Calculated properties

We ran band alignment (HSE06, as a correction to r²SCAN+rVV10) on the (0001) surface of MoTe$_{2}$ (space group P6$_{3}$/mmc, hexagonal) (against: TiO2) and found that its CBO with respect to rutile TiO$_{2}$ (HSE06, lowest-energy surface) is 1.12 eV, its hole barrier height from rutile TiO$_{2}$ (HSE06) is -3.40 eV and its min(CBO, VBO) with respect to rutile TiO$_{2}$ (HSE06) is -3.40 eV.

When the (110) surface of chalcopyrite CdSiAs$_{2}$ (against: TiO2) is calculated with band alignment (HSE06, as a correction to r²SCAN+rVV10), the CBO with respect to rutile TiO$_{2}$ (HSE06, lowest-energy surface) is 1.13 eV, the hole barrier height from rutile TiO$_{2}$ (HSE06) is -3.01 eV and the min(CBO, VBO) with respect to rutile TiO$_{2}$ (HSE06) is -3.01 eV.

We ran band alignment (HSE06, as a correction to r²SCAN+rVV10) on the (110) surface of MgCdGe$_{2}$As$_{4}$ (space group I-4, tetragonal) (against: TiO2) and found that its CBO with respect to rutile TiO$_{2}$ (HSE06, lowest-energy surface) is 0.73 eV, its hole barrier height from rutile TiO$_{2}$ (HSE06) is -3.00 eV and its min(CBO, VBO) with respect to rutile TiO$_{2}$ (HSE06) is -3.00 eV.

We ran band alignment (HSE06, as a correction to r²SCAN+rVV10) on the (120) surface of Y$_{2}$WO$_{6}$ (space group P2$_{1}$2$_{1}$2$_{1}$, orthorhombic) (remark: about 0.3 eV more on a face of like energy) and found that its CBO with respect to rutile TiO$_{2}$ (HSE06, lowest-energy surface) is 2.10 eV.

When the (100) surface of CsGeBr$_{3}$ (space group Cmc2$_{1}$, orthorhombic) is calculated with band alignment (HSE06, as a correction to r²SCAN+rVV10) (remark: about 0.9 eV more on a face of like energy), the CBO with respect to rutile TiO$_{2}$ (HSE06, lowest-energy surface) is 1.36 eV.

When the (001) surface of SrPbS4 (space group P4/nbm) (against: TiO2) is calculated with band alignment (HSE06, as a correction to r²SCAN+rVV10), the CBO with respect to rutile TiO$_{2}$ (HSE06, lowest-energy surface) is 2.92 eV, the hole barrier height from rutile TiO$_{2}$ (HSE06) is -4.43 eV and the min(CBO, VBO) with respect to rutile TiO$_{2}$ (HSE06) is -4.43 eV.

When the (100) surface of WMoS$_{4}$ (space group Pmma, orthorhombic) (against: TiO2) is calculated with band alignment (HSE06, as a correction to r²SCAN+rVV10), the CBO with respect to rutile TiO$_{2}$ (HSE06, lowest-energy surface) is 0.74 eV, the hole barrier height from rutile TiO$_{2}$ (HSE06) is -2.71 eV and the min(CBO, VBO) with respect to rutile TiO$_{2}$ (HSE06) is -2.71 eV.